Simulation summary

Cr3B2O8 in R-3m, rhombohedral was studied in GGA-PBE, where its V/N equals 8.4 A^3/atom.
Na2BeAs2 in P-42_1m, tetragonal was studied in HSEsol, where its V/N equals 18.7 A^3/atom.
LaGaGe2 in P-3m1, trigonal was studied in r²SCAN, where its V/N equals 23.2 A^3/atom.
Within r2SCAN+U, Ba2CrOsO6 in P-6m2, hexagonal is found to have a V/N of 13.6 A^3/atom.
Na2ZnS2 in Ibam, orthorhombic was studied in r²SCAN, where its V/N equals 20.9 A^3/atom.
Within r2SCAN+rVV10, Hg4CdO5 in Ama2, orthorhombic is found to have a V/N of 15.6 A^3/atom.
Within r²SCAN, NaLi3Pt2Bi2 in P-4m2, tetragonal is found to have a V/N of 18.1 A^3/atom.
Within LDA, HfSeS in R3m, rhombohedral is found to have a V/N of 22.8 A^3/atom.
CuCo2VS4 in Cmm2, orthorhombic was studied in r²SCAN, where its V/N equals 18.9 A^3/atom.
Ra3MoO6 in P-1, triclinic was studied in r²SCAN, where its V/N equals 17.6 A^3/atom.
Within r2SCAN+rVV10, Li2PdCl4 in C2/m, monoclinic is found to have a V/N of 19.5 A^3/atom.
Th2RhAuBi2 in P-4m2, tetragonal was studied in r2SCAN+D4, where its V/N equals 27.6 A^3/atom.
TaO2Cl2 in C2/c, monoclinic was studied in r2SCAN+rVV10, where its V/N equals 18.4 A^3/atom.
Within r2SCAN+rVV10, NaTlGa2S4 in P4/mcc, tetragonal is found to have a V/N of 21.6 A^3/atom.
Within GGA-PBE, NdIrSi in P2_13, cubic is found to have a V/N of 21.4 A^3/atom.
Within r²SCAN, NH4FeS2 in I-42d is found to have a V/N of 13.7 A^3/atom.